First-principles data

YMgRh4Al2 [P4/mmm, No. 123] / r2SCAN / worst-axis ρ_0λ 22.8 ×10⁻¹⁶ Ω m²
Pd3GaAs [Pmc21] / r2SCAN / worst-axis ρ_0λ 27.1 ×10⁻¹⁶ Ω m²
Ca4AgAu5 [P4/mmm, No. 123] / r2SCAN / worst-axis ρ_0λ 19.3 ×10⁻¹⁶ Ω m²
Ca2Ni4InSb3 [P-4m2, No. 115] / r2SCAN / worst-axis ρ_0λ 16.3 ×10⁻¹⁶ Ω m²
TiNiAs2 [Pnma, No. 62] / r2SCAN / worst-axis ρ_0λ 27.9 ×10⁻¹⁶ Ω m²
Y3Mg3CuAgAl [P-6, No. 174] / r2SCAN / worst-axis ρ_0λ 30.0 ×10⁻¹⁶ Ω m²
Ta3Nb4Pd [Pmmm, No. 47] / r2SCAN / worst-axis ρ_0λ 11.8 ×10⁻¹⁶ Ω m²
YCo2RuGa4 [R-3m, No. 166] / r2SCAN / worst-axis ρ_0λ 61.8 ×10⁻¹⁶ Ω m²
Ca2BiIrO6 [P21/c, No. 14] / r2SCAN / worst-axis ρ_0λ 52.5 ×10⁻¹⁶ Ω m²
YCu2Al [P63/mmc, No. 194] / r2SCAN / worst-axis ρ_0λ 16.7 ×10⁻¹⁶ Ω m²
MgGaSn [I4mm] / r2SCAN / worst-axis ρ_0λ 9.68 ×10⁻¹⁶ Ω m²
Ba2GeSe [Cmcm, No. 63] / r2SCAN+rVV10 / worst-axis ρ_0λ 741 ×10⁻¹⁶ Ω m²
Ho2Fe2Si2C [C2/m] / r2SCAN / worst-axis ρ_0λ 68.3 ×10⁻¹⁶ Ω m²
Ti2Ga2Al [P4/m, No. 83] / r2SCAN / worst-axis ρ_0λ 17.8 ×10⁻¹⁶ Ω m²
La2Ir4InGe3 [P-4m2, No. 115] / r2SCAN / worst-axis ρ_0λ 22.8 ×10⁻¹⁶ Ω m²
NiPd4 [I4/mmm, No. 139] / r2SCAN / worst-axis ρ_0λ 11.3 ×10⁻¹⁶ Ω m² / transport spin polarization 15 %
Ta2FePd [P4/mmm, No. 123] / r2SCAN / worst-axis ρ_0λ 16.2 ×10⁻¹⁶ Ω m² / transport spin polarization 27 %
In4Bi3 [R-3, No. 148] / r2SCAN+rVV10 / worst-axis ρ_0λ 27.3 ×10⁻¹⁶ Ω m²
Ni3Zn2As [R-3m, No. 166] / r2SCAN / worst-axis ρ_0λ 16.2 ×10⁻¹⁶ Ω m²
Sr2Ni2In [C2/c, No. 15] / r2SCAN / worst-axis ρ_0λ 40.2 ×10⁻¹⁶ Ω m²
V6W5Ge [Immm, No. 71] / r2SCAN / worst-axis ρ_0λ 14.9 ×10⁻¹⁶ Ω m²
Ta6Fe5Co [Immm, No. 71] / r2SCAN / worst-axis ρ_0λ 12.9 ×10⁻¹⁶ Ω m² / transport spin polarization 41 %
Sr2RuNbO6 [I4/m, No. 87] / r2SCAN / worst-axis ρ_0λ 34.9 ×10⁻¹⁶ Ω m² / transport spin polarization -100 %
La4Pd2In5 [P2/m, No. 10] / r2SCAN / worst-axis ρ_0λ 29.0 ×10⁻¹⁶ Ω m²